{"formula": "a-InGaZnO4 (cooling rate 3 K/ps)", "case": "O atom (bonded to 2 In and 1 Ga; 3.02 Å from the defect) at an O vacancy holding two H (charge +2; as one H on metal and a hydroxyl; the missing O was bonded to 2 In and 1 Zn; nearest metals In at 2.1 Å, Zn at 2.1 Å, In at 2.2 Å, Ga at 2.9 Å and Zn at 3.4 Å)", "xc": "HSE06 on r2SCAN geometries", "remark": "such values missed their lab check; a learned potential made the glass", "nuclear quadrupole coupling constant C_Q of ¹⁷O [MHz]": 5.37}
{"formula": "In-Ga-Zn oxide (amorphous, 2:1:1 metal atomic ratio)", "case": "O atom (bonded to 4 In at 2.08 to 2.26 Å), quenched structure 3, no defects", "xc": "HSE06 on r2SCAN geometries", "remark": "such values missed their lab check; a learned potential made the glass; the sign means little, as η is near 1", "nuclear quadrupole coupling constant C_Q of ¹⁷O [MHz]": 2.42}